Computed values

rhombohedral CdSnP₂ in R3m; DFT-PBEsol; lattice parameter a: 4.167 angstrom; cell parameter along the c axis: 20.21 angstrom
hexagonal NbHfTe₄ in P6̄m2; rev-vdW-DF2; lattice parameter a: 3.778 angstrom; cell parameter along the c axis: 13.86 angstrom